DFT results

At the r2SCAN ΔSCF level, a Si-on-C antisite complexed with Si-site vanadium in 4H-carborundum (space group No. 186) (4H polytype, charge +3, on the C site with 4 Si at 1.88 to 1.90 Å, atom: V with 5 C at 2.08 to 2.69 Å and 6 Si at 2.20 to 2.59 Å, part of the defect) (remark: such values missed their lab check, which had only other elements; less sure, as charge may have moved towards the hole) shows a core-level shift of the V 2p binding energy, referenced to vanadium (V) substituting for Si in charge state +1 of -0.71 eV and a ΔE_FS of the V 2p core-level binding-energy shift relative to vanadium (V) on Si's site, q = +1 of -0.10 eV.